Calculated properties

crystal & space group & functional & result \\
\hline
HfSe$_{2}$I$_{2}$ & C2/m & HSE06+D3 & average volume per atom 33 A^3/atom \\
ZnPtBa$_{2}$N & P4/mmm & PBEsol+SOC & average DOS within approximately ±0.2 eV of the Fermi level 0.701 states/eV per atom \\